Calculated properties

crystal; symmetry; case; theory; remark; surface energy γ [J/m2]
CuIn2AsS2; I-4m2; (100) surface, 8.1 Å film; PBEsol; -; 0.48
K4CdBi2(11-20); R-3m; slab thickness = 6.1 Å; r2SCAN+SOC; doubtful: it includes the strain energy of another functional's geometry; 0.22
CrNi4(001); I4/m; slab thickness = 3.4 Å; r²SCAN; -; 2.20
ScPd6Sn2; P-62m; (10-10) surface, 6.5 Å film; r2SCAN+SOC; doubtful: it includes the strain energy of another functional's geometry; 1.19
Ba2NiB2O6(010); C2/m; slab thickness = 7.9 Å; SevenNet-l3i5 (machine-learned potential); -; 0.75
Y6CuSe3S2(010); C2/m; slab thickness = 5.9 Å; PBEsol; -; 1.15
Au3Sb2(010); Pbam; slab thickness = 8.4 Å; r²SCAN; -; 0.44
BiGaTeO6(11-20); P312; slab thickness = 7.8 Å; SevenNet-l3i5 (machine-learned potential); -; 0.96